DFT-r2SCAN predicts that tetragonal intermetallic Zn5Ga4 (I4/mmm) has a colour CIELAB (L*) of 94, a colour CIELAB (a*) of 0.00, a colour CIELAB (b*) of -1 and a colour CIELAB (C*) of 1. DFT-r2SCAN predicts that orthorhombic intermetallic Sr2Ag3Au (Fmmm) has a colour CIELAB (L*) of 81, a colour CIELAB (a*) of -2, a colour CIELAB (b*) of 0.00 and a colour CIELAB (C*) of 2. DFT-r2SCAN gives orthorhombic intermetallic Ta4Mn3Ru (Pmmm) a colour CIELAB (L*) of 81, a colour CIELAB (a*) of -1, a colour CIELAB (b*) of -1 and a colour CIELAB (C*) of 2. DFT-r2SCAN gives monoclinic intermetallic Hf3Cu4Ga2 (C2/m) a colour CIELAB (L*) of 75, a colour CIELAB (a*) of 1, a colour CIELAB (b*) of 7 and a colour CIELAB (C*) of 7. DFT-r2SCAN gives orthorhombic intermetallic SrCaAg3 (Cmcm) a colour CIELAB (L*) of 85, a colour CIELAB (a*) of 1, a colour CIELAB (b*) of 1 and a colour CIELAB (C*) of 2. DFT-r2SCAN gives tetragonal intermetallic NbMo4Cr (P4/mmm) a colour CIELAB (L*) of 82, a colour CIELAB (a*) of 0.00, a colour CIELAB (b*) of 3 and a colour CIELAB (C*) of 3. DFT-r2SCAN predicts that orthorhombic intermetallic YAu5Al2 (Immm) has a colour CIELAB (L*) of 84, a colour CIELAB (a*) of 2, a colour CIELAB (b*) of 12 and a colour CIELAB (C*) of 12. DFT-r2SCAN gives Mn2Fe3Ga3 (Pmmm) a colour CIELAB (L*) of 78, a colour CIELAB (a*) of -1, a colour CIELAB (b*) of 3 and a colour CIELAB (C*) of 4.